LDA predicts that S2Si (P63/mmc) (remark: doubtful: it includes the strain energy of another functional's geometry) has a relative energy vs. the Ibam polymorph of 437.6 meV/atom.
r²SCAN+D3(BJ) gives BeCl2 (Fm-3m) a relative energy vs. the Ibam polymorph of 1128 meV/atom.